Task: estimate the DFT (PBE) result for PtAlSi (Pnma).
Answer: magnetic moment 0.0 μB per atom

Q: What does r2SCAN meta-GGA give for HfSbTe (P4/nmm)?
A: The magnetic moment is 0.0 μB per atom.

Q: What does r2SCAN+rVV10 give for Ag$_{11}$Sb$_5$Si$_6$Te$_{22}$ (C2)?
A: The magnetic moment is 0.0 μB per atom.

Q: What does DFT (PBEsol) give for CsAg2PS4 (C2)?
A: The magnetic moment is 0.0 μB per atom.

Q: What does r2SCAN meta-GGA give for Li$_3$RhAl$_2$ (P$\bar{3}$m1)?
A: The magnetic moment is 0.0 μB per atom.

Q: What does r2SCAN+rVV10 give for TlCrS2 (R3m)?
A: The magnetic moment is 0.8 μB per atom.
When TlCrS2 (phase not stated) is measured, the saturation moment per atom is 0.497 μB (powder, 3 K).

Task: estimate the DFT (PBE) result for K$_2$CoTlH$_6$ (Fm$\bar{3}$m).
Answer: magnetic moment 0.0 μB per atom

Q: What does r2SCAN meta-GGA give for Mg3GaN3 (R3m)?
A: The magnetic moment is 0.0 μB per atom.

Q: What does r2SCAN+U give for NiScO$_3$ (R3)?
A: The magnetic moment is 0.2 μB per atom.

Task: estimate the HSE06+D3 result for lautite (CuAsS) (Pnma).
Answer: magnetic moment 0.0 μB per atom

Task: estimate the r2SCAN meta-GGA result for Zr$_5$Os (C2/m).
Answer: magnetic moment 0.0 μB per atom

Task: estimate the r2SCAN meta-GGA result for KCuH$_3$ (Pm$\bar{3}$m).
Answer: magnetic moment 0.0 μB per atom

Task: estimate the r2SCAN meta-GGA result for Tl$_4$OBr$_2$ (I4/mmm).
Answer: magnetic moment 0.0 μB per atom

Task: estimate the r2SCAN+rVV10 result for K2SnBr6 (P21/c).
Answer: magnetic moment 0.0 μB per atom

Task: estimate the r2SCAN meta-GGA result for Mg$_2$Ti$_3$B$_2$O$_4$ (R$\bar{3}$m).
Answer: magnetic moment 0.0 μB per atom

Task: estimate the r2SCAN meta-GGA result for LaYO$_2$Se (I4mm).
Answer: magnetic moment 0.0 μB per atom